DFT results

r2SCAN-D4//ωB97X-D3(BJ) run on gas-phase dissociative ionization e⁻ + Ni(OH)(iPr-amd) → Ni(iPr-amd) + OH⁺ + 2 e⁻, iPr-amd: N,N'-diisopropylacetamidinato (remark: not checked against measurements) finished: thermochemical reaction threshold ΔE(0 K) = 17.09 eV
r2SCAN run on BAs (F4̄3m, No. 216), substitutional Ge on the As site at the As-core 90° Shockley partial, Burgers vector 1/6⟨112⟩, line along ⟨110⟩, glide plane (111), core structure: glide set, with the double-period reconstruction, one defect per 13.5 Å of line (remark: this method missed its lab check in Si; the clean core has a lower form, which was corrected for; the clean dislocation would itself be charged; includes the potential of a charged line, which depends on the cell) finished: defect–dislocation binding energy for q = -1, positive for attraction = 1.14 eV
PBEsol on HSE06 geometries run on alpha-quartz SiO₂ (P3₂21, No. 154), Sn-on-Si substitution complexed with an Al-on-Si substitution, charge 0, spin 1/2, about C1 symmetry, nucleus: Si with 4 O at 1.61 to 1.62 Å, 3.68 Å from the atom with the most spin (remark: HSE06, which gave the structure, may spread the hole too far; the isotropic part lacks core polarization) finished: ²⁹Si isotropic hyperfine coupling constant = 11.7 MHz, anisotropic ²⁹Si hyperfine constant b (A∥ = a + 2b) = -0.67 MHz
r2SCAN ΔSCF on r2SCAN+rVV10 geometries run on hydroxylated m-HfO₂(1̄11) with 2.3 terminal OH, 2.3 bridging OH and 2.3 H₂O per nm², O atom (in C9H21O3Ti; bonded to C and Ti, and to Hf of the surface) of the adsorbed product of the step O-H* + Ti(OiPr)4 → O-Ti(OiPr)3* + iPrOH, coverage 0.76 per nm² (remark: its lab check passed, but had no case like this; the product may have lower forms) finished: O 1s core ionization energy (relative to the vacuum level of the surface with no adsorbate, calibrated using one experimental peak) = 535.85 eV, XPS chemical shift of O 1s from the substrate component = 1.12 eV, O 1s CLS in the initial-state approximation, relative to the substrate peak = 0.69 eV, final-state (screening) contribution to the O 1s binding energy shift from the substrate line = 0.43 eV
HSE06 (relaxed in HSE06) run on interstitial H in amorphous In-Si oxide (In:Si = 5:1) (remark: a learned potential made the glass; not checked against measurements; the RPA puts such levels lower in energy) finished: intersite standard deviation of the (+1/-1) level position (hydride centres only in the -1 state) = 0.14 eV
ωB97M-V//ωB97X-D3(BJ) run on gas-phase dissociation As(NH2)(NHtBu)2 → As(NH2)(NHtBu) + NHtBu (remark: not checked against measurements) finished: bond dissociation energy at 0 K = 2.77 eV
HSE06 run on Ga vacancy near the interface between Al₂O₃ and As-terminated In₀.₅Ga₀.₅As(001), 5.4 Å into the In0.5Ga0.5As from interface 1, the upper As-terminated (001) face of In0.5Ga0.5As against Al2O3, at a site bonded to 4 As (remark: one site in one model; one charge is only metastable; the defect moves or rebonds away from this site; not converged with the cell's size; this method missed its lab check) finished: thermodynamic charge transition level ε(+1/0) referenced to the In₀.₅Ga₀.₅As valence band maximum = 0.84 eV, energy from the +1/0 defect transition level up to the In₀.₅Ga₀.₅As CBM = -0.32 eV, Fermi level above the amorphous Al₂O₃ VBM at which charge states +1 and 0 have equal formation energy = 4.90 eV, (+1/0) charge transition level below the CBM of amorphous Al₂O₃ = 0.53 eV
HSE06 run on near-interface V_As in a pseudomorphic In₀.₅Al₀.₅As/In₀.₅Ga₀.₅As(001) heterostructure, 9.5 Å into the In0.5Ga0.5As from interface 2, at a site bonded to 2 Ga + 2 In (remark: one site in one model; one charge is only metastable; this method missed its lab check; includes rebonding) finished: vertical transition level relative to the valence band maximum of In₀.₅Ga₀.₅As, q = +2 → +1 = 0.11 eV, E_rel (q: +2 → +1, after the vertical transition) = 0.68 eV, configuration-coordinate difference ΔQ between the +2 and +1 charge states = 8.0 amu^½ Å